Computed values

compound; symmetry; method; result
In2Pd5Mg; I4/mmm; r²SCAN; "Pd 4d PDOS per atom integrated over occupied states 9.4; Pd 4d-band center vs. E_F (occupied states) -2.99 eV; In 5s PDOS per atom integrated over occupied states 1.1; In 5s-band center vs. E_F (occupied states) -6.61 eV; In 5p PDOS per atom integrated over occupied states 2.1; In 5p-band center vs. E_F (occupied states) -3.83 eV"
Ti6RhBi2; P-62m; r²SCAN; "Bi 6p PDOS per atom integrated over occupied states 3.8; Bi 6p-band center vs. E_F (occupied states) -3.81 eV"
PaBaPO2; P4mm; r²SCAN; "Ba 5p PDOS per atom integrated over occupied states 5.9; DOS-weighted average of E − E_VBM over occupied Ba 5p states -12.43 eV; Pa 6d PDOS per atom integrated over occupied states 2.0; DOS-weighted average of E − E_VBM over occupied Pa 6d states -4.10 eV; Pa 5f PDOS per atom integrated over occupied states 1.6; DOS-weighted average of E − E_VBM over occupied Pa 5f states -2.72 eV"
SnInPt2Sr; P2_1/m; r²SCAN; "Sn 5s PDOS per atom integrated over occupied states 1.5; Sn 5s-band center vs. E_F (occupied states) -7.65 eV; Sn 5p PDOS per atom integrated over occupied states 2.8; Sn 5p-band center vs. E_F (occupied states) -3.29 eV"
ScZr2Al2; P4/mbm; r²SCAN; "Sc 3d PDOS per atom integrated over occupied states 1.6; Sc 3d-band center vs. E_F (occupied states) -0.94 eV; Zr 4d PDOS per atom integrated over occupied states 3.2; Zr 4d-band center vs. E_F (occupied states) -1.36 eV; Al 3p PDOS per atom integrated over occupied states 2.4; Al 3p-band center vs. E_F (occupied states) -2.05 eV"
Ca2BrCl3; R-3m; r²SCAN+rVV10; "Br 4p PDOS per atom integrated over occupied states 5.7; DOS-weighted average of E − E_VBM over occupied Br 4p states -0.91 eV; Cl 3p PDOS per atom integrated over occupied states 5.8; DOS-weighted average of E − E_VBM over occupied Cl 3p states -1.58 eV"
In3Y2Ba; P4/mmm; r²SCAN; "Ba 5p PDOS per atom integrated over occupied states 5.9; Ba 5p-band center vs. E_F (occupied states) -14.18 eV; Y 4d PDOS per atom integrated over occupied states 2.1; Y 4d-band center vs. E_F (occupied states) -2.03 eV; In 5s PDOS per atom integrated over occupied states 1.3; In 5s-band center vs. E_F (occupied states) -5.51 eV"
V4Mn2Ba3O14F2; C2/m; r²SCAN+U; "Ba 5p PDOS per atom integrated over occupied states 5.9; DOS-weighted average of E − E_VBM over occupied Ba 5p states -10.68 eV; Mn 3d PDOS per atom integrated over occupied states 5.1; DOS-weighted average of E − E_VBM over occupied Mn 3d states -1.82 eV; V 3d PDOS per atom integrated over occupied states 3.0; DOS-weighted average of E − E_VBM over occupied V 3d states -3.77 eV"
SrSn4Se5; Immm; r²SCAN+rVV10; "Sn 5s PDOS per atom integrated over occupied states 1.9; DOS-weighted average of E − E_VBM over occupied Sn 5s states -6.35 eV; Sn 5p PDOS per atom integrated over occupied states 1.7; Se 4p PDOS per atom integrated over occupied states 4.7; DOS-weighted average of E − E_VBM over occupied Se 4p states -3.33 eV"
RhNiTi4; P4/mmm; r²SCAN; "Ti 3d PDOS per atom integrated over occupied states 2.9; Ti 3d-band center vs. E_F (occupied states) -1.62 eV; Ni 3d PDOS per atom integrated over occupied states 8.8; Ni 3d-band center vs. E_F (occupied states) -2.51 eV; Rh 4d PDOS per atom integrated over occupied states 8.3; Rh 4d-band center vs. E_F (occupied states) -3.44 eV"
InAu4Sc5; P4/mmm; r²SCAN; "Sc 3d PDOS per atom integrated over occupied states 1.9; Sc 3d-band center vs. E_F (occupied states) -2.32 eV; Au 5d PDOS per atom integrated over occupied states 9.6; Au 5d-band center vs. E_F (occupied states) -5.23 eV; In 5s PDOS per atom integrated over occupied states 1.2; In 5s-band center vs. E_F (occupied states) -5.97 eV"
Pd12Sn3Sb; P4/mmm; r²SCAN; "Sb 5s PDOS per atom integrated over occupied states 1.6; Sb 5s-band center vs. E_F (occupied states) -10.15 eV; Sb 5p PDOS per atom integrated over occupied states 3.0; Sb 5p-band center vs. E_F (occupied states) -5.15 eV"